Calculated properties

- BaBiHMg in P4/nmm, no. 129: HSE06 mean atomic volume 26.5 Å³/atom